{"formula": "bare TiN(100) vs. amorphous SiO2 (4.1 OH nm⁻²)", "case": "initial uptake of tricarbonyl(trimethylenemethane)ruthenium after the inhibitor 1,2,4-triazole (100 Pa; a layer with a one-molecule gap in each cell wherever it stays), under 10 Pa of precursor", "xc": "transition-state theory on optB88-vdW//r2SCAN+rVV10 (no better than guessing on published processes)", "remark": "r2SCAN+rVV10 missed its lab check on sticking probabilities; first steps on ideal surfaces, not a film's selectivity; one patch of a glass that a learned potential made; the limits are for a further step that takes 1 s or no time; the reference surface relaxed to a lower form; the slab has a lower form; this approach missed its lab check on selectivity; uptake on TiN(100) may be too low", "lower limit of the base-10 logarithm of the rate of uptake on TiN(100) relative to that on SiO2 at 250 °C": -6.9, "upper limit of log10 of the uptake rate on TiN(100) over that on SiO2 at 250 °C": -4.6}